Crystal & Symmetry & Case & Functional & Remark & Result \\
\hline
MnCoFe2 & C2/m & shear strain of +1.12% between the [100] and [010] directions & MEAM (force field) & - & strain energy 0.514 meV per atom; τ 1.107 GPa \\
ordered W0.5Mo0.5O3 & P4mm & - & LDA & doubtful & lattice parameter a 5.283 Å; mean nearest-neighbor separation 1.814 Å \\
LaYNb2O8 & I-4 & - & PBE & - & mass per unit volume 5.565 g cm⁻³; mean nearest-neighbor separation 1.964 Å; lattice parameter a 5.323 Å; c-axis lattice parameter 11.41 Å; average of the 8 shortest interatomic distances from the Y site 2.404 Å \\
ordered W0.5Mo0.5S2 & P-6m2 & - & rev-vdW-DF2 & - & cell volume per atom 18 Å3/atom \\
MnFePtNi9 & Amm2 & +1.2% biaxial strain in the (001) plane & PBEsol & - & magnetization M 1.0 μB/atom \\
LaTaO4 & P2/c & -0.5% strain applied along the [001] axis & r2SCAN & - & calculated minimum direct energy gap 4.698 eV \\
Al3In3N4P2 & Amm2 & - & PBE+D3(BJ) & - & cell volume per atom 16 Å3/atom \\
Ca2TaTiO6 & Fm-3m & on the lattice of Sr2TaTiO6 & PBEsol & - & density of states at the Fermi level 0.215 states/eV per atom \\
Ca3TiMn2O9 & P-3m1 & - & r2SCAN & - & highest spin magnetic moment among all atomic sites 2.750 Bohr magnetons \\
ScInAl2N4 & P3m1 & - & PBEsol & - & lattice parameter a 3.308 Å; c-axis lattice parameter 10.63 Å; mass per unit volume 4.446 g cm⁻³; mean nearest-neighbor separation 1.965 Å; min. In–1NN distance 2.094 Å; d_max from In to its first coordination shell 2.202 Å \\
HfMoN2 & P3m1 & - & SCAN & doubtful: it includes the strain energy of another functional's geometry & ΔE_f -1.0 eV per atom \\
TaMo2CrN4 & P3m1 & pressure: 3 GPa & r2SCAN & doubtful & density of states N(E) averaged over approximately E_F ± 0.2 eV 0.392 states/eV per atom \\